Simulation summary

Crystal & Symmetry & System & Functional & Result \\
\hline
VW2GeSi5 & #107 & (110) surface plane, 6.8 Å thick layer & LDA & DOS within ~0.2 eV of EF 0.730 states/eV per atom \\
Ga8Te4Se3S & P1 & neutral Se vacancy (site 3 of 3), 32-atom cell & HSE06+D3(BJ) & calculated maximum bandgap in the neighbourhood of the Fermi energy 0.997 eV; calculated ε(lowest unoccupied) − ε(highest occupied) 0.997 eV \\
YFe4Si2 & #136 & (100) surface plane, 7.0 Å thick layer & MS-B86bl & magnetic moment per atom 0.72 μB per atom \\
LaAuZnAs2 & #156 & (11-20) surface plane, 6.5 Å thick layer & HSE06 & calculated smallest valence-to-conduction band gap at the same k-point 1.204 eV \\
ScAl5N6 & #156 & neutral N_{i} center, 48-site supercell & r²SCAN+D3(BJ) & total magnetic moment per cell 1 Bohr magnetons; largest local spin magnetic moment μ_spin 0.290 Bohr magnetons \\
B2S2O9 & - & sheet & HSE06 & calculated maximum bandgap in the neighbourhood of the Fermi energy 9.059 eV; calculated ε(lowest unoccupied) − ε(highest occupied) 9.059 eV \\
CaYPd4Al2 & #187 & - & r2SCAN & formation energy per atom -0.89 eV atom⁻¹ \\
TaAu4 & #12 & vanadium-for-Ta substitution, 1 out of 6 & PBEsol & DOS within ~0.4 eV of EF 0.654 states/eV per atom; electron spin polarization in an energy window around EF 16.50 %; total magnetic moment per cell 3.217 Bohr magnetons; largest local spin magnetic moment μ_spin 2.381 Bohr magnetons \\